a-HfO2–crystalline Pd3Nb interface, with 7 interfacial O atoms per nm² by r2SCAN with HSE06 band edges (remark: a learned potential made the glass; doubtful) => p-type SBH 2.693 eV
crystalline RuTi on amorphous Al2O3 with 2 O/nm² between them by r2SCAN with HSE06 band edges (remark: a learned potential made the glass; doubtful) => p-type SBH 4.209 eV
crystalline OsPd on amorphous HfO2 by r2SCAN with HSE06 band edges (remark: a learned potential made the glass; doubtful) => p-type SBH 3.178 eV
4H-SiC with an a-Y0.8Ta0.2O1.7 overlayer by r2SCAN with hybrid band edges (remark: a learned potential made the glass) => valence-band offset ΔE_v (barrier for holes) 2.632 eV
ThN(100) [Fm-3m]/CsPbBr3(010) [Pnma] interface by r2SCAN+rVV10 with HSE06 band edges (remark: this method failed a lab check: a barrier's change between two metals on one substrate) => p-type SBH 0.86 eV
a-ZrO2–MoRu interface by r2SCAN with HSE06 band edges (remark: a learned potential made the glass; doubtful) => p-type SBH 3.754 eV
a-Al2O3–crystalline CuIr interface, with 4.5 interfacial O atoms per nm² by r2SCAN with HSE06 band edges (remark: a learned potential made the glass; doubtful) => p-type SBH 2.432 eV
a-Al2O3–crystalline NbVC2 interface, with 7 interfacial O atoms per nm² by r2SCAN with HSE06 band edges (remark: a learned potential made the glass; doubtful) => p-type SBH 3.266 eV
GaN with an a-Al0.6Ca0.4O1.3 overlayer by r2SCAN with hybrid band edges (remark: a learned potential made the glass) => valence-band offset ΔE_v (barrier for holes) 1.273 eV
a-Al2O3–Ta3Pt interface by r2SCAN with HSE06 band edges (remark: a learned potential made the glass; doubtful) => p-type SBH 4.382 eV
amorphous Hf0.6Ho0.4O1.8 on GaN by r2SCAN with hybrid band edges (remark: a learned potential made the glass; 4f levels left out) => valence-band offset ΔE_v (barrier for holes) 1.151 eV
a-HfO2–crystalline TiZr interface, with 2 interfacial O atoms per nm² by r2SCAN with HSE06 band edges (remark: a learned potential made the glass; doubtful) => p-type SBH 4.463 eV
a-HfO2–largely disordered Sr3Rh interface, with 7 interfacial O atoms per nm² by r2SCAN with HSE06 band edges (remark: a learned potential made the glass; doubtful) => p-type SBH 4.621 eV
NiAl(110) [Pm-3m]/BiOF(001) [P4/nmm] interface by r2SCAN+rVV10 with HSE06 band edges (remark: this method failed a lab check: a barrier's change between two metals on one substrate) => p-type SBH 3.90 eV
a-SiO2–W3Al interface by r2SCAN with HSE06 band edges (remark: a learned potential made the glass; doubtful) => p-type SBH 4.984 eV
a-ZrO2–Cr3Hf interface by r2SCAN with HSE06 band edges (remark: a learned potential made the glass; doubtful) => p-type SBH 4.071 eV
crystalline Cr on amorphous HfO2 by r2SCAN with HSE06 band edges (remark: a learned potential made the glass; doubtful) => p-type SBH 3.951 eV
amorphous Si0.8Al0.2O0.42N0.99 on GaN by r2SCAN with hybrid band edges (remark: a learned potential made the glass) => valence-band offset ΔE_v (barrier for holes) 0.276 eV
a-Al2O3–crystalline Nb3ZrC4 interface, with 4.5 interfacial O atoms per nm² by r2SCAN with HSE06 band edges (remark: a learned potential made the glass; doubtful) => p-type SBH 4.347 eV
4H-SiC with an a-Ca2Sc2O5 overlayer by r2SCAN with hybrid band edges (remark: a learned potential made the glass) => valence-band offset ΔE_v (barrier for holes) 2.244 eV
a-Al2O3–FeMo interface by r2SCAN with HSE06 band edges (remark: a learned potential made the glass; doubtful) => p-type SBH 4.193 eV
GaN with an a-Ba0.5P0.5O1.5N0.17 overlayer by r2SCAN with hybrid band edges (remark: a learned potential made the glass) => valence-band offset ΔE_v (barrier for holes) 0.492 eV
a-SiO2–Al3In interface by r2SCAN with HSE06 band edges (remark: a learned potential made the glass; doubtful) => p-type SBH 5.206 eV
V3B4(112) [Immm]/Bi2Se3(0001) [R-3m] interface by r2SCAN+rVV10 with HSE06 band edges (remark: this method failed a lab check: a barrier's change between two metals on one substrate) => p-type SBH 0.86 eV
4H-SiC with an a-BeSrO2 overlayer by r2SCAN with hybrid band edges (remark: a learned potential made the glass) => valence-band offset ΔE_v (barrier for holes) 2.676 eV
a-HfO2–Ti3Tl interface by r2SCAN with HSE06 band edges (remark: a learned potential made the glass; doubtful) => p-type SBH 4.187 eV
R32 Ni3Se2(10-11) on Pbca PdSe2(001) by r2SCAN+rVV10 with HSE06 band edges (remark: this method failed a lab check: a barrier's change between two metals on one substrate) => p-type SBH 0.30 eV
4H-SiC with an a-Zr0.7Ti0.3O2 overlayer by r2SCAN with hybrid band edges (remark: a learned potential made the glass) => valence-band offset ΔE_v (barrier for holes) 1.879 eV
a-HfO2–Ta3Zn interface by r2SCAN with HSE06 band edges (remark: a learned potential made the glass; doubtful) => p-type SBH 4.045 eV
largely disordered Zn on amorphous Al2O3 with 7 O/nm² between them by r2SCAN with HSE06 band edges (remark: a learned potential made the glass; doubtful) => p-type SBH 3.848 eV
4H-SiC with an a-Al0.7Ga0.3O1.29N0.14 overlayer by r2SCAN with hybrid band edges (remark: a learned potential made the glass) => valence-band offset ΔE_v (barrier for holes) 2.309 eV
TaN(110)–monolayer PbI2 interface by r2SCAN+rVV10 with HSE06 band edges (remark: the sheet didn't stay whole; this method failed a lab check: a barrier's change between two contacts, against spectra) => p-type SBH 1.972 eV